We ran PBE+D3(BJ) on BiSbS3 in R3m and found that its volume is 25 Å³ per atom.